Crystal & Symmetry & System & Theory & Remark & Result \\
\hline
c-Si & - & Ga$_\text{Si}$–C$_\text{i}$ center, charge 0, spin 1/2, about C2v symmetry, nucleus: Si with 4 Si at 2.35 to 2.36 Å, 8.95 Å from the atom with the most spin, mean of 4 alike & DD-PBE0 on HSE06 geometries & rough, as it's sensitive to the k-mesh; the isotropic part lacks core polarization & isotropic hyperfine constant a(²⁹Si) -5.18 MHz; silicon-29 dipolar hyperfine coupling constant (A∥ − A$_{iso}$)/2 -0.23 MHz \\
amorphous In-Zn-O with In:Zn = 1:1 & - & O atom (of a hydroxyl; neighbours In at 2.15 Å (which has 6 O), In at 2.18 Å (6 O), In at 2.54 Å (6 O); H at 0.993 Å; 0.99 Å from the defect) at interstitial H (charge +1; as a hydroxyl; nearest metals In at 2.6 Å, Zn at 2.6 Å, In at 2.7 Å, In at 2.9 Å and In at 3.0 Å) & r2SCAN meta-GGA & such values missed their lab check; a learned potential made the glass; includes a lasting rearrangement of the glass & C_Q (e²qQ/h) of ¹⁷O -4.71 MHz; EFG asymmetry parameter η 0.65 \\
Cl at the Mo(110)/TaN(0001) coincidence interface with N-terminated WC-type TaN & - & area per solute 1.05 nm², supercell with 15:14 surface cells, rotation angle 0.4°, in-plane strains in TaN of 1.4% and -0.7% & r2SCAN meta-GGA & not checked against measurements; an idealized interface, with no sites tried inside the TaN; the fracture surfaces are metastable; the host has moments that may be an artifact & surface segregation energy E$_{seg}$^surf relative to substitution in bulk Mo, solute on the TaN fracture surface (negative if bound) -6.88 eV \\
hydroxylated (-111) surface of monoclinic ZrO$_{2}$, with 4.5 bridging OH groups per nm² & - & reaction O-H* + MoCl5 → O-MoCl4* + HCl, 10 Pa gas pressure, 1.33 nm² cell & transition-state theory on HSE06-D3(BJ)//r²SCAN+rVV10 & r2SCAN+rVV10 missed its lab check on sticking probabilities; a lower path may exist; includes a rearrangement of the surface; with estimated vibrations & log10 of the net turnover frequency in s⁻¹ at 150 °C, neglecting competing reactions -3.0; log10 of the net turnover frequency in s⁻¹ at 250 °C, neglecting competing reactions 0.1; log10 of the net turnover frequency in s⁻¹ at 350 °C, neglecting competing reactions 2.1; log10 of the net turnover frequency in s⁻¹ at 450 °C, neglecting competing reactions 3.5 \\
aqueous conversion of [In(C6H6O7)(H2O)4]⁺ (pentagonal bipyramidal, singlet, ligand bound by 1 alcohol OH and 2 carboxyl O, protonated at carboxyl O and coordinated alcohol O) to [In(C6H6O7)(H2O)3]⁺ (octahedral, singlet, ligand bound by 1 alcohol OH and 2 carboxyl O, protonated at carboxyl O and coordinated alcohol O) & - & balanced by liquid water; ligand, in any protonation state: citrate & PBE0-D3(BJ)/SMD//B3LYP-D4 with no outer waters & not checked against measurements & change in standard Gibbs free energy at 25 °C -15.3 kJ mol⁻¹ \\
α-cristobalite SiO2(101) with 4.9 single silanols per nm² & - & surface O atom (bonded to H and Si, and to Al of the adsorbate; donating an H bond to O; level with the adsorbate-free surface's top heavy atom) beside intact adsorbed AlEt3, coverage 0.61 per nm² & r²SCAN ΔSCF on r²SCAN+rVV10 geometries & its lab check passed, but had no case like this & O 1s BE (vs. E$_{vac}$ of the adsorbate-free surface, one-point calibration to experiment) 539.27 eV; O 1s BE shift from the substrate signal 1.30 eV; initial-state O 1s chemical shift referenced to the substrate signal 1.10 eV; final-state contribution to the O 1s core-level shift relative to the substrate peak 0.20 eV \\
amorphous In-Ga-Zn-O (In:Ga:Zn = 4:1:1) & - & O atom (bonded to 3 In and 1 Zn at 1.96 to 2.22 Å), no defects, quench #2 & LAK on r²SCAN geometries & such values missed their lab check; a learned potential made the glass & C_Q (e²qQ/h) of ¹⁷O 1.66 MHz \\
GaInO$_{4}$Zn & R3m, rhombohedral & O vacancy, ordered model, O site with 3 Ga and 1 Zn nearest neighbors, neutral defect density 1e20 cm⁻³, isotropic average & r²SCAN + T-matrix and Boltzmann transport & this method missed its lab check; the real, disordered material conducts heat much less well; probably a little high, from the phonon mesh; a lower structure may have been missed; this charge state may not be the stable one & reduction in lattice thermal conductivity at 300 K 14 %; increase in thermal resistivity at 300 K 6.8 m K/kW \\
reaction of H$_{2}$O with Al(OH)$_{2}$(SbH$_{2}$)(H$_{2}$O) in water to give Al(OH)$_{3}$(H$_{2}$O) and SbH$_{3}$ & - & purely implicit solvation in pure water, undissociated molecules at 1 M & PBE0-D3(BJ)/SMD//B3LYP-D4 & checked against only a few measurements & Δ$_{r}$G(25 °C) -72.1 kJ mol⁻¹ \\
Nb3Se4 & P63/m & r2SCAN structure & r²SCAN + Boltzmann transport with a constant mean free path & this method missed its lab check; the mean Hall coefficient's sign depends on the scattering that is assumed; so anisotropic that a polycrystal's value can lie far from the mean & low-field ordinary Hall constant at 295 K for a field applied along the a direction (positive if hole-like) -1.98 ×10⁻¹⁰ m³/C; ordinary part of the weak-field Hall coefficient at 295 K for H//c (R$_{H}$ < 0 if electron-like) -51.8 ×10⁻¹⁰ m³/C; low-field ordinary Hall constant at 295 K, averaged over field directions (positive if hole-like) -18.6 ×10⁻¹⁰ m³/C \\
amorphous In-Ga-O with In:Ga = 1:1 & - & Ga atom (bonded to 4 O; 3.48 Å from the defect) at an O vacancy holding two H (charge +2; as one H on metal and a hydroxyl; the missing O was bonded to 1 In and 2 Ga; nearest metals In at 2.0 Å, Ga at 2.2 Å, Ga at 2.2 Å, Ga at 3.2 Å and In at 3.3 Å) & r2SCAN meta-GGA & not checked against measurements; a learned potential made the glass; the structure isn't a minimum in HSE06; without the cell's charged background, about 0.2 eV higher per unit of positive charge; with the core hole its sign may differ & Ga 1s binding energy shift in the initial-state approximation, relative to the Ga mean in the pristine film -0.01 eV; defect-induced initial-state shift in the Ga 1s binding energy of the same atom 0.03 eV \\
180° wall with an (100) wall plane in the polar o-phase (Pca2_1) of HfO$_{2}$ & - & with the tetragonal pattern reversed and the polar layers in register, at -3% biaxial strain across the polar axis & r²SCAN+rVV10 & - & mean Hf bond length inside a domain 2.117 angstrom; mean bond length of Hf at the wall 2.126 angstrom; mean hafnium bond length at the transition state of the moving domain wall 2.118 angstrom \\
zinc blende CSi & - & Mo$_\text{C}$ & r²SCAN with HSE06 band edges & such peaks were too low in GaN & free-to-bound emission peak (radiative hole capture, initial q = +1) 1.01 eV \\
Si vacancy near the SiO$_{2}$/Si(001) interface (model 3) & - & 2.0 Å on the Si side of interface 2, site bonded to 4 Si atoms & r2SCAN meta-GGA & one site in one model; the defect moves or rebonds away from this site; includes a wider rearrangement of the stack; not converged with the cell's size; the same calculation in HSE06 missed its lab check & effective Hubbard correlation energy U of the defect at charge 0 2.67 eV; effective Hubbard correlation energy U of the defect at charge -1 0.05 eV \\
La$_{3}$Ni$_{3}$Zn & Cmcm, orthorhombic & crystal structure from r²SCAN, cell edges a, b, c in order of increasing length & HSE06 hybrid DFT & - & ⟨v$_{F}$⟩ 3.89 ×10⁵ m/s \\
gas-phase dissociative ionization e⁻ + SiF(OMe)2 → Si(OMe)2 + F⁺ + 2 e⁻ & - & - & CCSD(T)//ωB97X-D3(BJ) & not checked against measurements & thermodynamic threshold (T = 0 K) 21.84 eV \\
β-Ga2O3 (C2/m) with Tl on 4.17% of the Ga sites (1.6×10²¹ cm⁻³) & - & periodic array of neutral dopants, site beside 6 O, at the undoped r2SCAN lattice, site symmetry m, no spin-orbit coupling & HSE06 on r²SCAN geometries & not checked against measurements & doping shift ΔE$_{v}$ of the lowest-energy component of the split VB edge -0.172 eV; spectral weight (SW) of the lowest of the levels split from the top of the valence band 11 %; shift caused by doping in the second lowest of the levels split from the top of the valence band -0.120 eV; spectral weight carried by the second-lowest component of the split valence band maximum 18 %; shift on doping of the third-lowest level into which the valence band edge splits 0.042 eV; spectral weight of the third-lowest level into which the valence band edge splits 64 % \\
c-In$_{2}$O$_{3}$ & - & W$_\text{In}$–v$_\text{In}$ center, charge 0, on the In site with 6 O at 2.18 Å and the In site with 6 O at 2.13 to 2.23 Å, atom: O with 1 W at 1.81 Å and 2 In at 2.25 to 2.48 Å, 1.8 Å from the defect & r²SCAN ΔSCF & such values missed their lab check & binding-energy shift of the O 1s photoemission peak from its position in the defect-free material 0.93 eV; initial-state contribution to the O 1s core-level shift relative to the perfect crystal 1.05 eV; final-state term of the O 1s CLS (referenced to the defect-free bulk) -0.12 eV \\
amorphous In-Ga-Zn-O (In:Ga:Zn = 2:2:1) & - & Zn atom (neighbours O at 1.91, 1.95, 1.96 and 2.07 Å; nearest metal Zn at 2.96 Å), no defects, quench #8 & r²SCAN ΔSCF & not checked against measurements; a learned potential made the glass & Zn 2p core-level shift (CLS) from the mean Zn binding energy in the pristine film 0.09 eV \\
P-doped silica glass (PSG, atomic P/Si = 1/8, Si$_{32}$P$_{4}$O$_{74}$ supercell) & - & reaction P-O + NH3 → P-NH2 + H-O of one molecule with one P-O bond, at a representative 1.56 Å P–O bond, attacked P coordinated by 4 O, leaving O by 1 P and 1 Si, P–O–Si angle 143° & r²SCAN+rVV10 & barely checked against measurements; the glass is a bond-switching model; probably about 0.2 eV too low, to judge by coupled cluster on molecules; the highest of 2 saddles; the H passes by way of another atom; a higher saddle may lie on the way & saddle-point energy (isolated molecule + pristine glass taken as zero) 1.45 eV \\
gas-phase oxidative addition Ir(EtCp) + H2O → IrH(EtCp)(OH) & - & - & transition-state theory with Eckart tunneling on CCSD(T)//ωB97X-D3(BJ) & the same calculation in ωB97M-V missed its lab check on rates; needs a change of spin, so may be far slower; overstated, as the saddle lies below the reactants; may be far slower at low pressure; strong spin-orbit coupling is left out; its basis overbinds saddles with such heavy atoms, so the barrier is probably too low & singlet-channel log₁₀[k$_{∞}$(100 °C)/(cm³ molecule⁻¹ s⁻¹)] -9.3; singlet-channel log₁₀[k$_{∞}$(200 °C)/(cm³ molecule⁻¹ s⁻¹)] -9.2; singlet-channel log₁₀[k$_{∞}$(300 °C)/(cm³ molecule⁻¹ s⁻¹)] -9.2; singlet-channel log₁₀[k$_{∞}$(400 °C)/(cm³ molecule⁻¹ s⁻¹)] -9.3 \\
iPrCpH adsorbed on bare Cu(111) & - & undissociated, 1.14 molecules/nm² & rev-vdW-DF2 & the same calculation in r2SCAN+rVV10 missed its lab check & adsorption energy (negative if bound) -0.86 eV \\
SiHMe3 adsorbed on bare MgO(100) & - & undissociated, 0.71 molecules/nm² & rev-vdW-DF2//r²SCAN+rVV10 & not checked against measurements & adsorption energy (negative if bound) -0.36 eV \\
breakdown of RuO(OH) already adsorbed on ruthenium (10-15) into RuO* and OH* & - & - & optB88-vdW//rev-vdW-DF2 & this method puts whole depositions too far uphill & ΔE$_{rxn}$ (species adsorbed separately) -0.46 eV \\
neutral O atom interacting with a neutral Ne atom in vacuum & - & lowest electronic state found, relative to the separated-atom limit & scalar-relativistic LDA & not checked against measurements & pair interaction energy at an interatomic distance of 0.3 Å 858.0 eV; pair interaction energy at an interatomic distance of 0.35 Å 596.4 eV; pair interaction energy at an interatomic distance of 0.4 Å 419.8 eV; pair interaction energy at an interatomic distance of 0.45 Å 299.3 eV; pair interaction energy at an interatomic distance of 0.5 Å 215.4 eV; pair interaction energy at an interatomic distance of 0.6 Å 115.1 eV \\
β-Ga$_{2}$O$_{3}$ & C2/m, monoclinic & Hf$_\text{Ga}$–H$_\text{i}$ center, charge 0, at a 6-fold site of Ga, Cs symmetry, local vibrational mode: the 2nd highest of 3 & HSE06 at r²SCAN's lattice & - & vibrational wavenumber in the harmonic approximation using a cell with 80 sites and a single k point 1276 1/cm \\
Σ11 (110) twist grain boundary in bcc W & - & - & LAK + Landauer transport & the same calculation in r2SCAN missed its lab check & specific resistance (resistance × area) 2.25 fΩ m²; mean electron reflection probability 61.1 %; Landauer conductance per unit area 0.2717 ×10¹⁵ S/m² \\
SiMe3(NEt2) adsorbed on Mo(110), with half a layer of O in threefold hollows (2×1) & - & undissociated, 0.89 molecules/nm² & vdW-DF2 & not checked against measurements & adsorption energy (negative if bound) -0.73 eV \\
V_O near the interface of SiO$_{2}$ and Si$_{3}$N$_{4}$, with SiO$_{2}$ on top & - & distance to interface 1 = 0.4 Å, in a-SiO$_{2}$, Si coordination number 2 & r2SCAN meta-GGA & one site in one model; the carrier is trapped on other atoms nearby; the same calculation in HSE06 missed its lab check & E(0/-1) − E$_{V}$, with E$_{V}$ of amorphous Si$_{3}$N$_{4}$ 2.48 eV; E(-1/-2) − E$_{V}$, with E$_{V}$ of amorphous Si$_{3}$N$_{4}$ 3.18 eV \\
alpha-TeO2 & P41212 & P on O's site & HSE06 hybrid DFT & an unsure finite-size correction; the host's gap may be too narrow; not checked against measurements & transition level ε(+5/+4) measured from the VBM 2.12 eV; transition level ε(+5/+4) measured down from the CBM 2.09 eV \\
neutral Si atom interacting with a neutral Ar atom in vacuum & - & lowest electronic state identified & scalar-relativistic r²SCAN & - & HOMO energy at 1.6 Å -3.83 eV; HOMO energy at 1.8 Å -4.03 eV; HOMO energy at 2 Å -4.19 eV; HOMO energy at 2.2 Å -4.33 eV; HOMO energy at 2.4 Å -4.46 eV; HOMO energy at 2.6 Å -4.58 eV \\
gaseous SiF3(OH) & - & name: trifluoro(hydroxy)silane & r²SCAN-D4//ωB97X-D3(BJ) & not checked against measurements & vertical ionization energy 13.21 eV; IE_ad 12.57 eV \\